Computed values

We ran BLYP on NaLiScSbS4 in P2/m and found that its mixing enthalpy with respect to P2/m Na2ScSbS4 and P2/m Li2ScSbS4 is -3.608 meV per atom.